DFT results

Q: What does r²SCAN give for Ti2TaNbRu4 (P4/mmm)?
A: The ΔEf is -0.58 eV atom⁻¹.

When unstrained CaWO4 (scheelite, I41/a) is measured, a = 5.242, c = 11.372 Å (298 K, X-ray diffraction) and the density is 6.06 g/cm³ (298 K).
Task: estimate the r²SCAN result for scheelite-type calcium tungstate (+2% uniaxial strain along [001]).
Answer: a 5.221 Å, length of lattice vector c 11.57 Å, ρ 6.066 g/cm3, avg. NN distance rNN 1.900 Å, min. Ca–1NN distance 2.458 Å and maximum distance from Ca to its first-shell neighbors 2.471 Å

Q: What does HSE06 give for Mn2B2Si (Cmmm) (-2.4% biaxial strain in the (001) plane, other dimensions held)?
A: The calculated VBM–CBM gap is 0.00 eV.

Q: What does DD-r2SCANH give for Cu2SbAsS8 (C2) (on the lattice of Cu2SbPS8)?
A: The calculated direct band gap is 1.898 eV.

Task: estimate the PBEsol result for RbLaS2 (R3m) (remark: without LO-TO splitting).
Answer: highest Γ-point phonon frequency 240 1/cm

Task: estimate the HSE06 result for ordered MgS0.8Te0.2 (I-4m2) (+1.5% biaxial strain in the (001) plane).
Answer: calculated VBM–CBM gap 2.66 eV

Task: estimate the PBEsol+DMFT result for NiGe (Pm-3m).
Answer: largest long-lived d-shell local moment in the paramagnetic state 0.044 μB, maximum equal-time d-shell moment 0.960 μB and mass enhancement m*/m 1.164

Task: estimate the r²SCAN result for Tl2CuAgS4 (I-42m) (+1.2% biaxial strain in the (001) plane).
Answer: cell volume per atom 24.0 A^3/atom

Q: What does PBEsol give for ordered ZnS0.4Te0.6 (R3m)?
A: The reciprocal of the direction-averaged inverse hole effective mass is 0.198 m0.

Task: estimate the MACE-MPA-0 (machine-learned potential) result for Pd2PtZr (Cmcm).
Answer: lowest q = 0 optical phonon frequency ν_opt (minus sign if imaginary) 84.92 1/cm

Q: What does HSE06 give for CaLa2Zn (P4/mmm) (-0.8% biaxial strain in the (100) plane)?
A: The DOS near EF (about ±0.2 eV) is 0.655 states/eV per atom, the avg. Fermi velocity vF is 3.248 10⁵ m/s, the strain-induced change in total energy is 0.618 meV/atom and the direction-averaged in-plane stress σip (positive for tension) is -0.414 GPa.

Task: estimate the r2SCAN+D3(BJ)-ATM result for Na3TaS4 (I-42m).
Answer: calculated VBM–CBM gap 3.14 eV